Simulation summary

At the DFT-r2SCAN level, interstitial H in cubic Laves phase Mg$_2$Th shows a binding energy of one added H atom of 0.50 eV, a volume that one added H atom takes up of 4.1 Å³ and a change of the cell's net moment with one H atom added of 0.00 μB.

According to DFT-r2SCAN, interstitial H in IrThSi$_3$ (I4mm, no. 107) has a binding energy of one added H atom of -0.62 eV, a volume that one added H atom takes up of 3.6 Å³ and a change of the cell's net moment with one H atom added of 0.00 μB.

According to DFT-r2SCAN, interstitial H in Ni$_2$ZrSi$_2$ (I4/mmm, no. 139) has a binding energy of one added H atom of -0.65 eV, a volume that one added H atom takes up of 2.3 Å³ and a change of the cell's net moment with one H atom added of 0.00 μB.

At the DFT-r2SCAN level, interstitial H in Ga$_8$RhTi$_2$ (P4/mmm, no. 123) shows a binding energy of one added H atom of -0.95 eV, a volume that one added H atom takes up of 13.0 Å³ and a change of the cell's net moment with one H atom added of 0.00 μB.

According to DFT-r2SCAN, interstitial H in Sn$_3$Ir$_6$B$_2$Sb$_2$ (P$\bar{6}$2m, no. 189) has a binding energy of one added H atom of -0.09 eV, a volume that one added H atom takes up of 10.2 Å³ and a change of the cell's net moment with one H atom added of 0.00 μB.

According to DFT-r2SCAN, interstitial H in Ni$_4$AcB (P6/mmm, no. 191) has a binding energy of one added H atom of 0.35 eV, a volume that one added H atom takes up of 2.9 Å³ and a change of the cell's net moment with one H atom added of 0.00 μB.

At the DFT-r2SCAN level, interstitial H in AlTa$_2$B$_6$ (P6/mmm, no. 191) shows a binding energy of one added H atom of -2.23 eV, a volume that one added H atom takes up of 5.7 Å³ and a change of the cell's net moment with one H atom added of 0.00 μB.

At the DFT-r2SCAN level, interstitial H in DySiTe$_3$ (P$\bar{3}$1m, no. 162) (remark: 4f moments left out) shows a binding energy of one added H atom of -0.75 eV, a volume that one added H atom takes up of 18.8 Å³ and a change of the cell's net moment with one H atom added of 0.00 μB.

At the DFT-r2SCAN level, interstitial H in W$_2$VB$_4$ (Immm, no. 71) shows a binding energy of one added H atom of -1.64 eV, a volume that one added H atom takes up of 3.4 Å³ and a change of the cell's net moment with one H atom added of 0.00 μB.

At the DFT-r2SCAN level, interstitial H in CdMg$_3$ (P6$_3$/mmc, no. 194) shows a binding energy of one added H atom of -0.22 eV, a volume that one added H atom takes up of 0.0 Å³ and a change of the cell's net moment with one H atom added of 0.00 μB.

According to DFT-r2SCAN, interstitial H in Al$_4$Zr (Imma, no. 74) has a binding energy of one added H atom of -0.65 eV, a volume that one added H atom takes up of 3.4 Å³ and a change of the cell's net moment with one H atom added of 0.00 μB.

According to DFT-r2SCAN, interstitial H in GdPt2 (Fd-3m) has a binding energy of one added H atom of -0.38 eV, a volume that one added H atom takes up of 4.1 Å³ and a change of the cell's net moment with one H atom added of -14.17 μB.

According to DFT-r2SCAN, interstitial H in Pd3B (Pnma) has a binding energy of one added H atom of -0.20 eV, a volume that one added H atom takes up of 2.3 Å³ and a change of the cell's net moment with one H atom added of 0.00 μB.

According to DFT-r2SCAN, interstitial H in NiYSi (P4/nmm, no. 129) has a binding energy of one added H atom of 0.67 eV, a volume that one added H atom takes up of 1.6 Å³ and a change of the cell's net moment with one H atom added of 1.23 μB.

According to BEEF-vdW, interstitial H in zirconium digermanide (ZrGe$_2$) (Cmcm, no. 63) has a binding energy of one added H atom of -1.17 eV, a volume that one added H atom takes up of 5.0 Å³ and a change of the cell's net moment with one H atom added of 0.00 μB.

According to DFT-r2SCAN, interstitial H in Al$_9$Co$_2$Ba (P6/mmm, no. 191) has a binding energy of one added H atom of -0.01 eV, a volume that one added H atom takes up of 2.2 Å³ and a change of the cell's net moment with one H atom added of 0.00 μB.